Computed values

Pd_2 on H-terminated Si(100)-(2×1), one H per dimer atom, putative ground state, reactive adsorption included by GGA-PBEsol (remark: the same calculation in r2SCAN+rVV10 missed its lab check; an atom lies within the surface; it reacts with the surface, and a lower structure may well be missing) → energy gain per atom on clustering of isolated adatoms (positive if clustering is favorable) -0.11 eV, per-atom energy with the bulk metal as zero 0.20 eV, average binding energy per atom of the supported cluster, free-atom reference (positive = bound) 4.24 eV
In_5 on clean β-Si3N4(0001), most stable structure located, not reacted with the substrate by GGA-PBEsol (remark: the same calculation in r2SCAN+rVV10 missed its lab check; the surface is metastable, as it has a lower form) → energy gain per atom on clustering of isolated adatoms (positive if clustering is favorable) 0.35 eV, energy cost of splitting off one atom as an isolated adatom 0.60 eV, average binding energy per atom of the supported cluster, free-atom reference (positive = bound) 3.31 eV, E_3 + E_2 − EN (adsorbed clusters, N the total number of atoms) 0.44 eV
4-atom rhenium nucleus on α-cristobalite SiO2(101) bearing 4.9 single (non-geminal) silanols per nm², most stable structure located, not reacted with the substrate by GGA-PBEsol (remark: the same calculation in r2SCAN+rVV10 missed its lab check; may include a change of the surface itself; rests on an intact structure that is metastable against reacting with the surface; a cluster reacted with the surface in this method; the flat form isn't level) → energy gain per atom on clustering of isolated adatoms (positive if clustering is favorable) 4.04 eV, energy cost of splitting off one atom as an isolated adatom 6.24 eV, per-atom energy with the bulk metal as zero 4.39 eV, average binding energy per atom of the supported cluster, free-atom reference (positive = bound) 4.40 eV, E_2 + E_2 − EN (adsorbed clusters, N the total number of atoms) 5.39 eV